Simulation summary

wurtzite ZnO(10-10) bearing 11.9 F per nm² after fluorination, surface Zn atom (bonded to 2 O and F, and to F of the adsorbate; 2.7 Å below the adsorbate-free surface's top heavy atom) beside reacted WF6 (split into F5W (on O and Zn) and F (on Zn)), coverage 0.75 per nm² by r2SCAN ΔSCF on r2SCAN+rVV10 geometries (remark: its lab check passed, but had no case like this; the surface is metastable, as it has a lower form; its calibration, in a metal, may not carry over; other products may be lower) => Zn 2p3/2 core-level binding energy (CLBE, from the surface's pre-adsorption vacuum level, aligned to one measured peak) 1028.64 eV